DFT results

- clean GaN(10$\bar{1}$0), surface Ga atom (bonded to 3 N, and to O of the adsorbate; 0.1 Å below the adsorbate-free surface's top heavy atom) beside reacted acetic acid (split into C2H3O2 (on Ga) and H (on N)), adsorbate coverage of 1.01 per nm²: r²SCAN ΔSCF on r²SCAN+rVV10 geometries (remark: its lab check passed, but had no case like this; its calibration, in a metal, may not carry over; other products may be lower) Ga 2p3/2 XPS peak position on a binding-energy scale zeroed at the adsorbate-free surface's vacuum level and calibrated with one measured line 1122.41 eV
- amorphous InGaZnO$_{4}$ surface with OH at an areal density of 6.9 nm⁻², surface Ga atom (bonded to 3 O, and to O of the adsorbate; 1.2 Å below the adsorbate-free surface's top heavy atom) beside intact adsorbed AlMe2(OiPr), adsorbate coverage of 0.86 per nm²: HSE06 ΔSCF on r²SCAN+rVV10 geometries (remark: its lab check passed, but had no case like this; one small patch, and a learned potential made the glass; the surface is metastable, as it has a lower form; its calibration, in a metal, may not carry over; a bond of the surface opens) Ga 2p3/2 XPS peak position on a binding-energy scale zeroed at the adsorbate-free surface's vacuum level and calibrated with one measured line 1122.47 eV
- pristine (010) facet of β-phase Ga$_{2}$O$_{3}$, surface Ga atom (bonded to 4 O; 0.4 Å below the surface's top heavy atom; one of 4 alike): HSE06 ΔSCF on r²SCAN+rVV10 geometries (remark: its lab check passed, but had no case like this; the surface is metastable, as it has a lower form; its calibration, in a metal, may not carry over) Ga 2p3/2 BE (vs. E$_{vac}$, one-point calibration to experiment) 1123.40 eV
- clean GaAs(110), surface Ga atom (bonded to 3 As, and to Cl of the adsorbate; 0.2 Å below the adsorbate-free surface's top heavy atom) beside reacted SiH2Cl2 (split into ClH2Si (on As) and Cl (on Ga)), adsorbate coverage of 0.74 per nm²: PBEsol ΔSCF on r²SCAN+rVV10 geometries (remark: its lab check passed, but had no case like this; its calibration, in a metal, may not carry over; other products may be lower) Ga 2p3/2 XPS peak position on a binding-energy scale zeroed at the adsorbate-free surface's vacuum level and calibrated with one measured line 1121.81 eV